{"formula": "P-3m1 CaCd2Sb2(10-11)/F-43m AlSb(110) stack", "xc": "r2SCAN+rVV10 with HSE06 band edges", "valence band discontinuity ΔE_v (positive if higher in CaCd2Sb2) [eV]": 0.384, "conduction band discontinuity ΔE_c (positive if higher in CaCd2Sb2) [eV]": -0.591}
{"formula": "R-3m RbLaSe2(10-11) on I-42d CuInSe2(110)", "xc": "r2SCAN+rVV10 with HSE06 band edges", "valence band discontinuity ΔE_v (positive if higher in RbLaSe2) [eV]": -0.642, "conduction band discontinuity ΔE_c (positive if higher in RbLaSe2) [eV]": 1.49}
{"formula": "Pnma ScAlO3(100) on Fm-3m PbS(110), fit 2", "xc": "r2SCAN+rVV10 with HSE06 band edges", "valence band discontinuity ΔE_v (positive if higher in ScAlO3) [eV]": -3.24, "conduction band discontinuity ΔE_c (positive if higher in ScAlO3) [eV]": 2.86}
{"formula": "Pm-3m SrTiO3(100)/I4/mmm BaO2(001) stack", "xc": "r2SCAN+rVV10 with HSE06 band edges", "valence band discontinuity ΔE_v (positive if higher in SrTiO3) [eV]": -0.613, "conduction band discontinuity ΔE_c (positive if higher in SrTiO3) [eV]": -1.13}